DFT results

## Ag$_2$Th (P6/mmm, #191)
PBEsol results
bulk elastic modulus: 98 GPa

## AgIn$_2$NaSe$_4$ (I-4, #82), periodic 1/1 multilayer
PET-OMat-S+D3(BJ) (machine-learned potential) results
bulk elastic modulus: 39 GPa